compound & case & theory & remark & work of cleaving inside the Rh, leaving its interfacial layer attached [J/m²] \\
\hline
coherent interface of Rh(111) with Ru(0001) & matched at 1:1 surface cells, rotated by 0°, Ru strained by -0.6% and -0.6% & r²SCAN+rVV10 & not checked against measurements; an idealized interface & 5.16 \\
coincidence interface of Rh(111) with two sheets of graphene & matched at 13:16 surface cells, rotated by 13.9°, graphene strained by -1.6% and -1.6% & r²SCAN+rVV10 & not checked against measurements; an idealized interface & 5.23 \\
the coincidence interface of Rh(111) with N-terminated TiN(111) & matched at 16:13 surface cells, rotated by 13.9°, TiN strained by -0.4% and -0.4% & GGA-PBEsol & not checked against measurements; an idealized interface & 4.82 \\